{"formula": "bare bixbyite Y2O3(111)", "case": "O atom (in ClMoO2; bonded to Mo, and to Y of the surface) of reacted MoO2Cl2 (split into ClMoO2 (on O and Y) and Cl (on Y)), coverage 0.52 per nm²", "xc": "r2SCAN ΔSCF on r2SCAN+rVV10 geometries", "remark": "not checked against measurements; other products may be lower", "O 1s XPS shift due to initial-state effects, relative to Mo-bound O in MoO₂Cl₂ vapor [eV]": -2.07}
{"formula": "gaseous ZnMe(NHtBu)", "case": "name: (tert-butylamido)(methyl)zinc", "xc": "ωB97M-V//ωB97X-D3(BJ)", "remark": "the ion is at best metastable", "zinc 4s content of the orbital containing the added electron in the relaxed negative ion [%]": 34, "carbon 2p content of the orbital containing the added electron in the relaxed negative ion [%]": 8, "carbon 2s content of the orbital containing the added electron in the relaxed negative ion [%]": 4, "weight of the relaxed anion's excess-electron orbital outside the span of the occupied free-atom shells [%]": 46, "rms radius of the added electron's orbital at the anion equilibrium geometry [Å]": 2.9}
{"formula": "dissociation of CH₂C(CH)CH₂* into CH₂C(C)CH₂* and H* on N-terminated ε-TaN(101̄1)", "xc": "RPBE//rev-vdW-DF2", "activation energy from the adsorbed reactant [eV]": 0.78}
{"formula": "reaction CH₂C(O)O* + O* → CHC(O)O* + OH* on the Mo(110) surface", "xc": "harmonic transition-state theory on rev-vdW-DF2", "remark": "this method missed its lab check on barriers", "log10 of the forward rate constant in s⁻¹ at 200 °C, per site at unit coverages": -2.9, "log10 of the forward rate constant in s⁻¹ at 300 °C, per site at unit coverages": -0.1, "log10 of the forward rate constant in s⁻¹ at 400 °C, per site at unit coverages": 1.8, "300 °C reverse rate constant per site at unit coverages, log10(k/s⁻¹)": 8.8}
{"formula": "W", "sg": "Im-3m", "case": "Cu on W's site at the top of the slip by 1/2[11-1] on (112)", "xc": "RPBE on r2SCAN geometries", "remark": "not checked against measurements; the reference site may not be converged", "segregation energy at the site closest to the fault plane (negative = bound) [eV]": -0.939}
{"formula": "ZrO₂ in the tetragonal P42/nmc phase with 12.5% titanium substitution on the cation sublattice", "case": "epitaxially strained to the (111) plane of the polar phase at -2% biaxial strain, in its own lowest-energy orientation, single Zr₂₈Ti₄O₆₄ SQS", "xc": "LDA", "remark": "not checked against measurements; the tetragonal cell is distorted, and is tetragonal only on average", "smallest pseudocubic lattice constant [Å]": 5.002, "length of the middle pseudocubic axis [Å]": 5.011, "longest pseudocubic lattice parameter [Å]": 5.130}
{"formula": "bare TiN(100) surface", "case": "reaction [C2H5S]* + MoO2Cl2 → Cl* + [C2H5S]MoO2Cl at a full inhibitor layer of ethanethiol (bound by EtSH → C2H5S* + ½ H2; 5.0 per nm²), surface cell area 1.78 nm², p = 10 Pa", "xc": "transition-state theory on r2SCAN+rVV10", "remark": "not checked against measurements; an upper limit; with estimated vibrations", "log10 of the probability of reaction per gas-surface collision at 400 °C": 0.0}
{"formula": "InP", "case": "Ge interstitial (Geᵢ), in the energetically most favorable arrangement on its migration route", "xc": "HSE06", "remark": "the same calculation in r2SCAN missed its lab check", "V_rel (q = +2, EF = VBM) [Å3]": 24.6, "trace of the relaxation volume tensor for q = +2, EF at the CBM [Å3]": 52.9}
{"formula": "β-Si₃N₄(0001) termination carrying 6.0 NH₂ + 6.0 NH per nm²", "case": "C atom (in C6H16HfN2; bonded to 3 H and C; one of 2 alike) of the adsorbed product of the step N-H* + N-Hf(NEtMe)3* → (N)2Hf(NEtMe)2* + HNEtMe (earlier: Hf(NEtMe)4 binds at N-H and loses NEtMe as HNEtMe), 0.67 nm⁻² coverage", "xc": "HSE06 ΔSCF on r2SCAN+rVV10 geometries", "remark": "its lab check passed, but had no case like this; the product may have lower forms", "C 1s binding energy (referenced to the vacuum level of the adsorbate-free surface, calibrated to one measured line) [eV]": 288.91}
{"formula": "gas-phase formation of MoOClF₃ and HF from MoOF₄ and HCl by protonolysis", "xc": "transition-state theory with Eckart tunneling on r2SCAN-D4//ωB97X-D3(BJ)", "remark": "the same calculation in ωB97M-V missed its lab check on rates; part of the path wasn't followed, so the barrier may be higher", "log10 rate constant (cm3 molecule-1 s-1, 100 °C, high-P limit)": -18.7, "log10 rate constant (cm3 molecule-1 s-1, 200 °C, high-P limit)": -17.5, "log10 rate constant (cm3 molecule-1 s-1, 300 °C, high-P limit)": -16.7, "log10 rate constant (cm3 molecule-1 s-1, 400 °C, high-P limit)": -16.1}
{"formula": "atomic nitrogen adsorbed as a layer on Al/Co-terminated CoAl(110)", "case": "0.91 nm² surface supercell", "xc": "rev-vdW-DF2", "work function for an areal density of 1.1 adsorbates per nm² [eV]": 4.96, "layer-averaged Bader charge of the adsorbates at a surface density of 1.1 nm⁻² [e]": -1.69}
{"formula": "coherent epitaxial Cu film on Ni(110)", "xc": "r2SCAN+rVV10", "remark": "this method missed its lab check on wetting", "energy per atom to add ML 3, referenced to strain-free bulk metal [eV]": -0.01}
{"formula": "(111) surface of germanium with every outermost atom terminated by a single hydrogen atom", "case": "etch step (*Ge)3GeH + H2(g) → (*Ge)2GeH2 + *GeH (H2 breaking the Ge-Ge back bond), 1.25 nm² supercell", "xc": "r2SCAN+rVV10", "Δμ⊥ per cell (initial surface → TS, outward positive) [e Å]": 0.07, "μ⊥(products adsorbed) − μ⊥(initial surface) per cell, positive toward the vacuum [e Å]": -0.02}
{"formula": "adsorbed SiH₂ on amorphous Al₂O₃ at an OH coverage of 7.2 groups per nm²", "case": "coverage 0.90 per nm², reacted: SiOH3 (with OH from the surface, on Al)", "xc": "rev-vdW-DF2//r2SCAN+rVV10", "remark": "not checked against measurements; one small patch, and a learned potential made the glass; the surface is metastable, as it has a lower form; other products may be lower", "ΔE_ads, reactive, from the gas phase (exothermic < 0) [eV]": -2.12}
{"formula": "(Ba, Ta) co-doped monoclinic ZrO₂ (P21/c) with 3.12% Ba and 6.25% Ta on the cation sites", "case": "no applied stress, one SQS realization with cell contents Zr₂₉Ta₂BaO₆₄", "xc": "r2SCAN", "one third of the trace of the static dielectric tensor at fixed strain": 21.6, "lowest principal static dielectric constant at constant strain": 17.3, "intermediate principal static dielectric constant (strain-clamped)": 23.0, "largest principal low-frequency dielectric constant, clamped (fixed strain)": 24.5}
{"formula": "bixbyite In₂O₃", "case": "In-site Sc (Sc_In), charge +1, spin 1/2, on the In site with 6 O at a mean 2.19 Å, about C1 symmetry, nucleus: In with 5 O at 2.08 to 2.19 Å, 2.52 Å from the atom with the most spin", "xc": "DD-PBE0 on HSE06 geometries", "remark": "the isotropic part lacks core polarization", "isotropic hyperfine coupling constant a_iso for ¹¹⁵In [MHz]": -244, "b(¹¹⁵In) (A∥ = a + 2b) [MHz]": -3.50}
{"formula": "the gas-phase abstraction GeH4 + H → GeH3 + H2", "xc": "CCSD(T)//ωB97X-D3(BJ)", "enthalpy of reaction at 298 K [kJ mol⁻¹]": -74.5}
{"formula": "a 6-atom Mo cluster on bare Si0.5Ge0.5(100), with buckled dimers (p(2×2))", "xc": "r2SCAN+rVV10", "remark": "this method missed its lab check; reactions weren't searched for, so a lower one may exist", "relative energy of the surface-bond-cleaving geometry versus the lowest-lying intact geometry [eV]": -0.67}
{"formula": "monoclinic HfO2", "sg": "P21/c", "case": "Ir on Hf's site, net spin 0 μB at charge -1 and 1 μB at charge -2", "xc": "r2SCAN + one-dimensional multiphonon theory with HSE06 coupling", "remark": "a lower electronic state was found; one charge is never the lowest (negative U); the carrier changes its orbital on the way; one vibration describes it poorly; from an extrapolated curve; such values missed their lab check badly, and real capture can be far faster", "electron capture cross section by direct multiphonon emission at 300 K for the defect in charge state -1 [cm²]": 6.4e-24}
{"formula": "rupture of the silicon–oxygen bond of the low-k organosilicate model compound Si(CH₃)(OH)₂-OSiH₃ by HCl in an aqueous medium", "case": "alternative to the most favorable pathway found, direct with no intermediate adduct, 3 additional explicit H₂O, 1 M preformed etchant complex", "xc": "PBE0-D3(BJ)/SMD//B3LYP-D4", "remark": "this method missed its lab check", "Gibbs free energy barrier at 25 °C (largest rise from the reactants or any preceding minimum) [kJ mol⁻¹]": 92.7}
{"formula": "TiB2", "sg": "P6/mmm", "case": "interstitial W", "xc": "optB86b-vdW on r2SCAN geometries", "remark": "not checked against measurements; may not be converged with the cell's size; it pushes an atom of Ti off its site", "solution energy of W relative to bulk W [eV]": 12.66}
{"formula": "isolated neutral Be–F atom pair", "case": "lowest-energy state found, with respect to the isolated atoms", "xc": "scalar-relativistic CCSD(T)", "remark": "not checked against measurements", "interatomic potential energy U(r) at r = 0.05 Å [eV]": 7544.7, "interatomic potential energy U(r) at r = 0.07 Å [eV]": 4848.0, "interatomic potential energy U(r) at r = 0.1 Å [eV]": 2929.2, "interatomic potential energy U(r) at r = 0.125 Å [eV]": 2077.7, "interatomic potential energy U(r) at r = 0.15 Å [eV]": 1533.2, "interatomic potential energy U(r) at r = 0.2 Å [eV]": 900.3}
{"formula": "the reaction CH3CH2CH2C* → CH3CH2CHC* + H* on Pt(111)", "xc": "rev-vdW-DF2", "remark": "this method missed its lab check", "activation energy from the adsorbed reactant [eV]": 0.91}
{"formula": "CO2 adsorbed on Rh(111)", "xc": "rev-vdW-DF2", "remark": "this method missed its lab check", "adsorption energy ΔE_ads (exothermic negative) [eV]": -0.17, "ΔE_form with H₂O, CH₄ and H₂ gases as the energy reference [eV]": 1.81}